compound & system & functional & remark & result \\
\hline
dehydrated a-SiO2 surface carrying free OH groups (1.4 per nm²) alongside strained, exposed Si atoms & surface Si atom (bonded to 3 O, and to C of the adsorbate; 1.4 Å below the adsorbate-free surface's top heavy atom) beside reacted GaMe3 (split into C2H6Ga (on O) and CH3 (on Si)), adsorbate coverage of 0.69 per nm² & r²SCAN ΔSCF on r²SCAN+rVV10 geometries & its lab check passed, but had no case like this; one small patch, and a learned potential made the glass; the surface is metastable, as it has a lower form; other products may be lower & Si 2p3/2 XPS peak position on a binding-energy scale zeroed at the adsorbate-free surface's vacuum level and calibrated with one measured line 108.28 eV; silicon 2p3/2 core-electron binding energy shift (ΔCEBE) from the same level in the substrate -0.53 eV; initial-state Si 2p3/2 chemical shift referenced to the substrate signal -0.46 eV; final-state (screening) contribution to the Si 2p3/2 binding energy shift from the substrate line -0.07 eV \\
adsorbate-free Si(100) with buckled Si-Si dimers in a p(2×2) arrangement & surface Si atom (bonded to 3 Si, and to Ga of the adsorbate; 0.2 Å below the adsorbate-free surface's top heavy atom) beside reacted GaEt3 (split into C4H10Ga (on Si) and C2H5 (on Si)), adsorbate coverage of 0.85 per nm² & r²SCAN ΔSCF on r²SCAN+rVV10 geometries & its lab check passed, but had no case like this; other products may be lower & Si 2p3/2 XPS peak position on a binding-energy scale zeroed at the adsorbate-free surface's vacuum level and calibrated with one measured line 103.92 eV; silicon 2p3/2 core-electron binding energy shift (ΔCEBE) from the same level in the substrate -0.33 eV; initial-state Si 2p3/2 chemical shift referenced to the substrate signal -0.39 eV; final-state (screening) contribution to the Si 2p3/2 binding energy shift from the substrate line 0.06 eV \\
NiSi(010) (clean surface, Pnma indexing, b = shortest axis) & surface Si atom (bonded to 4 Ni and Si, and to C of the adsorbate; 0.2 Å above the adsorbate-free surface's top heavy atom) beside intact adsorbed acetone, adsorbate coverage of 0.89 per nm² & PBEsol ΔSCF on r²SCAN+rVV10 geometries & its lab check passed, but had no case like this; the thin slab distorts; the surface is metastable, as it has a lower form & EB(Si 2p3/2) (EF = 0, calibrated to one experimental line) 99.42 eV; silicon 2p3/2 core-electron binding energy shift (ΔCEBE) from the same level in the substrate -0.35 eV \\
bare TiSi2 (001) substrate (C54 phase) & surface Si atom (bonded to 3 Si and 4 Ti, and to C of the adsorbate; 0.1 Å above the adsorbate-free surface's top heavy atom) beside intact adsorbed pyrrole, adsorbate coverage of 0.64 per nm² & RPBE ΔSCF on r²SCAN+rVV10 geometries & its lab check passed, but had no case like this; the thin slab distorts; the surface is metastable, as it has a lower form & EB(Si 2p3/2) (EF = 0, calibrated to one experimental line) 99.37 eV; silicon 2p3/2 core-electron binding energy shift (ΔCEBE) from the same level in the substrate 0.30 eV \\
uncovered (111) face of CoSi2 with a terminal silicon–cobalt–silicon trilayer & surface Si atom (bonded to 3 Co and 3 Si, and to Al of the adsorbate; 0.1 Å below the adsorbate-free surface's top heavy atom) beside intact adsorbed AlMe3, adsorbate coverage of 0.91 per nm² & RPBE ΔSCF on r²SCAN+rVV10 geometries & its lab check passed, but had no case like this; at best metastable, as a reacted form is lower & EB(Si 2p3/2) (EF = 0, calibrated to one experimental line) 98.75 eV; silicon 2p3/2 core-electron binding energy shift (ΔCEBE) from the same level in the substrate -0.75 eV \\
Mo(110) (clean surface) & Si atom (in ClSi; bonded to Cl, and to 4 Mo of the surface; one of 2 alike) of reacted Si2Cl6 (split into 2 × ClSi (on Mo) and 4 × Cl (on Mo)), adsorbate coverage of 0.89 per nm² & RPBE ΔSCF on r²SCAN+rVV10 geometries & its lab check passed, but had no case like this; other products may be lower & EB(Si 2p3/2) (EF = 0, calibrated to one experimental line) 99.47 eV \\
amorphous InGaZnO4 with 6.9 OH per nm² & Si atom (in Cl5Si2; bonded to 2 Cl and Si, and to O of the surface) of reacted Si2Cl6 (split into Cl5Si2 (on O) and Cl (on Ga)), coverage 0.86 per nm² & PBEsol ΔSCF on r²SCAN+rVV10 geometries & its lab check passed, but had no case like this; one small patch, and a learned potential made the glass; the surface is metastable, as it has a lower form; other products may be lower & Si 2p3/2 XPS peak position on a binding-energy scale zeroed at the adsorbate-free surface's vacuum level and calibrated with one measured line 107.25 eV \\
bare W(110) & Si atom (in C5H15N2Si; bonded to 2 N and C, and to 2 W of the surface) of reacted SiMe2(NMe2)2 (split into C5H15N2Si (on W) and CH3 (on W)), coverage 0.88 per nm² & RPBE ΔSCF on r²SCAN+rVV10 geometries & its lab check passed, but had no case like this; other products may be lower & EB(Si 2p3/2) (EF = 0, calibrated to one experimental line) 100.23 eV \\
amorphous Si3N4 with 4.3 NH2 and 4.3 NH per nm² & surface Si atom (bonded to 4 N, and to O of the adsorbate; 1.7 Å below the adsorbate-free surface's top heavy atom) beside intact adsorbed O3, coverage 0.86 per nm² & PBEsol ΔSCF on r²SCAN+rVV10 geometries & its lab check passed, but had no case like this; one small patch, and a learned potential made the glass; the surface is metastable, as it has a lower form; at best metastable, as a reacted form is lower & Si 2p3/2 XPS peak position on a binding-energy scale zeroed at the adsorbate-free surface's vacuum level and calibrated with one measured line 105.46 eV; silicon 2p3/2 core-electron binding energy shift (ΔCEBE) from the same level in the substrate 0.35 eV \\
bare NiAl(110) & Si atom (in Br3Si; bonded to 3 Br, and to Ni of the surface) of reacted SiBr4 (split into Br3Si (on Al and Ni) and Br (on Al and Ni)), coverage 1.08 per nm² & PBEsol ΔSCF on r²SCAN+rVV10 geometries & its lab check passed, but had no case like this; other products may be lower & EB(Si 2p3/2) (EF = 0, calibrated to one experimental line) 101.32 eV \\
hydroxyl-terminated bixbyite Y2O3(111) with 3.1 bridging OH groups per square nanometer & Si atom (in C3H9Si; bonded to 3 C, and to O of the surface) of the adsorbed product of the step O-H* + SiMe3(NMe2) → O-SiMe3* + HNMe2, adsorbate coverage of 0.52 per nm² & HSE06 ΔSCF on r²SCAN+rVV10 geometries & its lab check passed, but had no case like this; the product may have lower forms & Si 2p3/2 XPS peak position on a binding-energy scale zeroed at the adsorbate-free surface's vacuum level and calibrated with one measured line 104.93 eV \\
OH-covered 4H-SiC (0001) face (one OH per topmost silicon atom) & Si atom (in C3H9Si; bonded to 3 C, and to O of the surface) of the adsorbed product of the step O-H* + SiMe3(NMe2) → O-SiMe3* + HNMe2, adsorbate coverage of 1.02 per nm² & r²SCAN ΔSCF on r²SCAN+rVV10 geometries & its lab check passed, but had no case like this; an idealized termination; the product may have lower forms & Si 2p3/2 XPS peak position on a binding-energy scale zeroed at the adsorbate-free surface's vacuum level and calibrated with one measured line 105.75 eV; silicon 2p3/2 core-electron binding energy shift (ΔCEBE) from the same level in the substrate 0.42 eV; initial-state Si 2p3/2 chemical shift referenced to the substrate signal -0.73 eV; final-state (screening) contribution to the Si 2p3/2 binding energy shift from the substrate line 1.15 eV \\
bare Cu(111) & Si atom (bonded to 3 O and C) of intact adsorbed Si(nPr)(OMe)3, coverage 0.67 per nm² & PBEsol ΔSCF on r²SCAN+rVV10 geometries & its lab check passed, but had no case like this & EB(Si 2p3/2) (EF = 0, calibrated to one experimental line) 102.15 eV \\
a-Al2O3 (7.2 OH/nm²) & Si atom (in SiH2; bonded to 2 H, and to O and Al of the surface) of reacted SiH2 (turned into H3OSi (with OH from the slab, on Al)), adsorbate coverage of 0.90 per nm² & PBEsol ΔSCF on r²SCAN+rVV10 geometries & its lab check passed, but had no case like this; one small patch, and a learned potential made the glass; the surface is metastable, as it has a lower form; other products may be lower & Si 2p3/2 XPS peak position on a binding-energy scale zeroed at the adsorbate-free surface's vacuum level and calibrated with one measured line 105.42 eV \\
pristine TiN(100) & Si atom (in Cl3Si; bonded to 3 Cl, and to Ti of the surface) of reacted SiCl4 (split into Cl3Si (on Ti) and Cl (on Ti)), adsorbate coverage of 0.86 per nm² & RPBE ΔSCF on r²SCAN+rVV10 geometries & its lab check passed, but had no case like this; other products may be lower & EB(Si 2p3/2) (EF = 0, calibrated to one experimental line) 101.81 eV \\
Si0.5Ge0.5(100) with all dimers as OH–Si–Ge–H, alternating in orientation along the row & surface Si atom (bonded to O and 2 Ge, and to O of the adsorbate; 1.1 Å below the adsorbate-free surface's top heavy atom) beside reacted MoO2Cl2 (split into Cl2MoO (on Ge and H) and O (on Ge and Si)), adsorbate coverage of 0.82 per nm² & HSE06 ΔSCF on r²SCAN+rVV10 geometries & its lab check passed, but had no case like this; one random arrangement of the alloy; other products may be lower & Si 2p3/2 XPS peak position on a binding-energy scale zeroed at the adsorbate-free surface's vacuum level and calibrated with one measured line 105.26 eV; silicon 2p3/2 core-electron binding energy shift (ΔCEBE) from the same level in the substrate 1.53 eV \\
bare m-ZrO2(-111) surface & Si atom (bonded to N and 3 C) of intact adsorbed SiMe3(NMe2), adsorbate coverage of 0.75 per nm² & PBEsol ΔSCF on r²SCAN+rVV10 geometries & its lab check passed, but had no case like this & Si 2p3/2 XPS peak position on a binding-energy scale zeroed at the adsorbate-free surface's vacuum level and calibrated with one measured line 106.08 eV \\
gaseous trisilane (Si3H8) & Si atom (bonded to 2 H and 2 Si), isolated molecule & HSE06 ΔSCF on r²SCAN+rVV10 geometries & - & vacuum-referenced Si 2p3/2 core-level binding energy calibrated against one experimental peak 106.20 eV; Si 2p3/2 binding energy shift relative to Si bonded to 4 H in gas-phase SiH4 -0.90 eV \\